Simulation summary

Ga4Te2SeS, nanosheet by DFT-PBEsol (remark: doubtful) -> valence band maximum below the vacuum level 5.5 eV
Sn2Ge2SSe3, sheet by HSEsol (remark: doubtful) -> valence band maximum below the vacuum level 4.5 eV
WO2, sheet by PBE0@PBE -> valence band maximum below the vacuum level 7.0 eV
Bi2Te3, nanosheet by PW91 -> valence band maximum below the vacuum level 5.4 eV
SnPt2TeS2Se3, nanosheet by DFT-PBE (remark: doubtful) -> valence band maximum below the vacuum level 5.8 eV
ZnGeSe2, nanosheet, constrained to the CdGeSe2 lattice by DFT (LDA) (remark: doubtful) -> valence band maximum below the vacuum level 6.3 eV
ZrTiSn2S8, nanosheet by DFT-PBE -> valence band maximum below the vacuum level 6.5 eV
Sb2S3, nanosheet by DFT-PBE -> valence band maximum below the vacuum level 5.9 eV
PbHgBr4, sheet by HSE06@PBE -> valence band maximum below the vacuum level 7.3 eV
ZrSnS2Se2, nanosheet by DFT-HSE06 -> valence band maximum below the vacuum level 6.3 eV
ordered Cd0.5Zn0.5Cl2, nanosheet by PBE+U -> valence band maximum below the vacuum level 7.8 eV
SbI3, nanosheet by PBE+D3(BJ) -> valence band maximum below the vacuum level 6.0 eV